DFT results

[PBEsol on rescaled r²SCAN geometries] hexagonal Zr (space group P63/mmc), H at an interstitial site, under 1 bar of H2, if no compound forms (remark: beyond the dilute limit, so only a formal value): base-10 logarithm of the solid solubility of hydrogen at 100 °C in atoms per matrix atom = 4.7, base-10 logarithm of the solid solubility of hydrogen at 400 °C in atoms per matrix atom = 1.2, base-10 logarithm of the solid solubility of hydrogen at 800 °C in atoms per matrix atom = -0.3
[RPBE on rescaled r²SCAN geometries] cubic Pd (space group Fm-3m), H at an interstitial site, under 1 bar of H2, if no compound forms (remark: run without spin, though r2SCAN would give the crystal moments; beyond the dilute limit, so only a formal value): base-10 logarithm of the solid solubility of hydrogen at 100 °C in atoms per matrix atom = -1.9
[RPBE on rescaled r²SCAN geometries] hexagonal MoP (space group P-6m2), H at an interstitial site, under 1 bar of H2, if no compound forms (remark: not checked against measurements): base-10 logarithm of the solid solubility of hydrogen at 100 °C in atoms per matrix atom = -13.2, base-10 logarithm of the solid solubility of hydrogen at 400 °C in atoms per matrix atom = -9.0, base-10 logarithm of the solid solubility of hydrogen at 800 °C in atoms per matrix atom = -7.0
[r2SCAN] cubic VC (space group Fm-3m), H at an interstitial site, under 1 bar of H2, if no compound forms (remark: not checked against measurements; run without spin, though r2SCAN would give the crystal moments): base-10 logarithm of the solid solubility of hydrogen at 100 °C in atoms per matrix atom = -26.8, base-10 logarithm of the solid solubility of hydrogen at 400 °C in atoms per matrix atom = -16.2, base-10 logarithm of the solid solubility of hydrogen at 800 °C in atoms per matrix atom = -11.3
[PBEsol on rescaled r²SCAN geometries] trigonal Ni2Al3 (space group P-3m1), H at an interstitial site, under 1 bar of H2, if no compound forms (remark: not checked against measurements): base-10 logarithm of the solid solubility of hydrogen at 100 °C in atoms per matrix atom = -6.4, base-10 logarithm of the solid solubility of hydrogen at 400 °C in atoms per matrix atom = -5.0, base-10 logarithm of the solid solubility of hydrogen at 800 °C in atoms per matrix atom = -4.4
[PBEsol on rescaled r²SCAN geometries] hexagonal Ti (space group P63/mmc), H at an interstitial site, under 1 bar of H2, if no compound forms (remark: beyond the dilute limit, so only a formal value): base-10 logarithm of the solid solubility of hydrogen at 100 °C in atoms per matrix atom = 4.6, base-10 logarithm of the solid solubility of hydrogen at 400 °C in atoms per matrix atom = 1.0, base-10 logarithm of the solid solubility of hydrogen at 800 °C in atoms per matrix atom = -0.6
[RPBE on rescaled r²SCAN geometries] cubic Ni3Al (space group Pm-3m), H at an interstitial site, under 1 bar of H2, if no compound forms (remark: not checked against measurements; run without spin, though r2SCAN would give the crystal moments; beyond the dilute limit, so only a formal value): base-10 logarithm of the solid solubility of hydrogen at 100 °C in atoms per matrix atom = 0.1, base-10 logarithm of the solid solubility of hydrogen at 400 °C in atoms per matrix atom = -1.7
[PBEsol on rescaled r²SCAN geometries] orthorhombic IrSi (space group Pnma), H at an interstitial site, under 1 bar of H2, if no compound forms (remark: not checked against measurements): base-10 logarithm of the solid solubility of hydrogen at 100 °C in atoms per matrix atom = -8.7, base-10 logarithm of the solid solubility of hydrogen at 400 °C in atoms per matrix atom = -6.2, base-10 logarithm of the solid solubility of hydrogen at 800 °C in atoms per matrix atom = -5.0